Simulation summary

hybrid DFT (HSE06) predicts that NbW (Fd3̄m) has a lowest q = 0 optical phonon frequency ν_opt (minus sign if imaginary) of 175.0 cm⁻¹.